Simulation summary

crystal & symmetry & case & method & result \\
\hline
C$_4$H$_{12}$ORe & C2/c & - & r2SCAN+rVV10 & elastic constant (C46) -0.3 GPa \\
ScRhPdPt & Pmmm & - & r2SCAN meta-GGA & volume 15.4 Å³ per atom \\
HfNbB2 & Amm2 & - & r2SCAN meta-GGA & nearest neighbours (B–B) 1.87 Å; nearest neighbours (Nb–B) 2.42 Å; nearest neighbours (Hf–B) 2.48 Å \\
SrBeNpN$_3$ & P2$_1$/m & 237Np Mössbauer spectrum & r2SCAN meta-GGA & isomer shift against NpAl2 (Np) -30 mm/s \\
melilite-type Y$_2$Be$_2$SiO$_7$ & - & - & HSE06 hybrid DFT & calculated least direct gap 7.02 eV; calculated band gap with spin-orbit coupling 7.00 eV \\
La$_2$CoGa$_4$Sn$_2$ & I4/mmm & - & r2SCAN meta-GGA & mean Bader basin volume (La) 22.6 Å³; mean Bader basin volume (Co) 15.2 Å³; mean Bader basin volume (Ga) 20.6 Å³; mean Bader basin volume (Sn) 25.6 Å³ \\
PuOF & P4/nmm & - & HSE06 hybrid DFT & calculated least direct gap 3.09 eV \\
Sc$_2$HfPt$_9$ & P4/mmm & - & r2SCAN meta-GGA & nearest neighbours (Sc–Pt) 2.80 Å; nearest neighbours (Hf–Pt) 2.82 Å; nearest neighbours (Pt–Pt) 2.82 Å \\
C18H18O5 & C2 & - & r2SCAN+rVV10 & hole mass (along b) 1.9 m_e; hole mass (along a) 8.2 m_e \\
NbTe2 & P63/mmc & - & r2SCAN+rVV10 & mean interband ε2 from 800 to 2500 nm 7.8 \\
L12 NiPd$_3$ & - & - & r2SCAN meta-GGA & magnetic moment 0.51 μB per atom \\
beta-PtI$_2$ & - & - & r2SCAN+rVV10 & electrons per atom (filled shells, Pt 5d) 8.9; band centre from the valence band top (filled shells, Pt 5d) -2.22 eV; electrons per atom (filled shells, I 5p) 5.0; band centre from the valence band top (filled shells, I 5p) -2.84 eV \\
Nb$_3$W$_4$Cr & P4/mmm & - & r2SCAN meta-GGA & formation energy 0.05 eV per atom \\
Ir$_4$ZnAl$_3$ & Pmmm & - & r2SCAN meta-GGA & field gradient Vzz (Zn) 1.41 ×10²¹ V/m²; field gradient's asymmetry (Zn) 0.47; quadrupole coupling size (Zn) 4.15 MHz; highest NQR line (Zn) 1.20 MHz \\
Ba2CuCl6 & P21/c & - & r2SCAN+rVV10 & formation energy -2.28 eV per atom \\
Sr2Au2Al & C2/m & - & r2SCAN meta-GGA & states at the Fermi level 0.67 per eV per atom \\